Simulation summary

barium strontium magnesium arsenide (BaSr2Mg2As4) in C2/m, No. 12 / LDA (remark: doubtful: it includes the strain energy of another functional's geometry) / formation energy: -0.99 eV/atom
Mg2Cd4STe5 in P3m1, No. 156 / HSE06 / formation energy: -0.76 eV/atom
barium silver silicide (Ba2AgSi) in R3m, No. 160 / PET-OMAD-S (machine-learned potential) / formation energy: -0.32 eV/atom
NbInPb intermetallic in Cmcm, No. 63 / PBEsol / formation energy: 0.21 eV/atom
CaLuZn in I4mm / WC / formation energy: -0.13 eV/atom
Ru5CoAl6 intermetallic in P4/mmm, No. 123 / r2SCAN / formation energy: -0.68 eV/atom
Ga2AlPSb2 in P3m1 / r2SCAN / formation energy: -0.26 eV/atom
Pt3HgO6 in Cmmm / PBEsol / formation energy: -0.58 eV/atom
Cd3SbClI2 in Pm, No. 6 / PBEsol / formation energy: -0.54 eV/atom
ordered Mg0.25Hg0.5Zn0.25Te in R3m, No. 160 / r2SCAN+rVV10+SOC / formation energy: -0.46 eV/atom
TiIr2Al intermetallic in Fm-3m, No. 225 / mBEEF / formation energy: -1.01 eV/atom
CSi3 in Cm, No. 8 / PET-OMAD-S (machine-learned potential) / formation energy: 0.11 eV/atom
ScLa2Y in I-4m2 / PET-MAD-S 1.6 (machine-learned potential) / formation energy: 0.06 eV/atom
LuTaN2 in P63/mmc / TPSS (remark: doubtful: it includes the strain energy of another functional's geometry) / formation energy: -1.63 eV/atom
lithium strontium nitride (Li4SrN2) in I41/amd, No. 141 / PBEsol / formation energy: -0.51 eV/atom
ordered LaTa0.5Nb0.5O4 in Cm, No. 8 / SevenNet-0 (machine-learned potential) / formation energy: -3.19 eV/atom
W2Cr3Mo in Amm2 / MS1 / formation energy: 0.16 eV/atom
sodium indium phosphide (Na3InP2) in Ibam, No. 72 / PBEsol / formation energy: -0.35 eV/atom
RbSiH2 in C2, No. 5 / optB88-vdW / formation energy: -0.17 eV/atom
CoNi7 in Fm-3m / r2SCAN / formation energy: 0.00 eV/atom
monoclinic V6C5 in C2/m / r2SCAN+SOC / formation energy: -0.71 eV/atom
Au2CuAl in P4/mmm / LAK / formation energy: -0.16 eV/atom
La3In2Si in P-3m1 / r2SCAN / formation energy: -0.61 eV/atom
BeCd3SeTe3 in Cm / PET-OMAD-S (machine-learned potential) / formation energy: -0.38 eV/atom